formula  case  functional  remark  result
amorphous HfO2 with 6.7 F per nm²  reaction [C2H6N]* + MoO2Cl2 → Cl* + [C2H6N]MoO2Cl at a full inhibitor layer of (dimethylamino)trimethylsilane (bound by SiMe3(NMe2) + F* → C2H6N* + SiC3H9F; 2.5 per nm²), 1.19 nm² cell, gas at 10 Pa  transition-state theory on ωB97M-V//r2SCAN+rVV10  not checked against measurements; from a constrained structure, not a true saddle; one patch of a glass that a learned potential made; the slab has a lower form; with estimated vibrations  Arrhenius activation energy of the reaction from the adsorbed state (400 °C) 1.20 eV; log10 of the rate constant of the reaction from the adsorbed state in s⁻¹ (400 °C) 4.2; log10 of the reverse rate constant in s⁻¹ (400 °C) 11.5; log10 of the reaction probability per collision (400 °C) -4.8
pristine (100) surface of TiN  reaction Mo(CO)6 → Mo(CO)5* + CO* at a full inhibitor layer of benzenethiol (bound by PhSH → C6H5S* + ½ H2; 2.8 per nm²), less one molecule per cell,, 1.78 nm² supercell, gas pressure 10 Pa  transition-state theory on rev-vdW-DF2//r2SCAN+rVV10  not checked against measurements; its electronic state is in doubt; the inhibitors move aside, over an unknown barrier; with estimated vibrations  Arrhenius activation energy of the reaction from the adsorbed state (250 °C) 1.06 eV; log10 of the rate constant of the reaction from the adsorbed state in s⁻¹ (250 °C) 2.9; log10 of the forward rate per site in s⁻¹, ignoring the reverse reaction (250 °C) -4.3
W(110) (clean surface)  reaction Hf(NMe2)4 → C8H23HfN4* + H* (by C-H scission; Hf(NMe2)4 = tetrakis(dimethylamido)hafnium) at a full inhibitor layer of pentanenitrile (bound by BuCN → C5H8N* + ½ H2; 2.7 per nm²), less one molecule per cell,, 1.48 nm² supercell, gas pressure 10 Pa  transition-state theory on rev-vdW-DF2//r2SCAN+rVV10  not checked against measurements; an unconfirmed saddle; its electronic state is in doubt; with estimated vibrations  Arrhenius activation energy of the reaction from the adsorbed state (250 °C) 0.35 eV; log10 of the rate constant of the reaction from the adsorbed state in s⁻¹ (250 °C) 5.1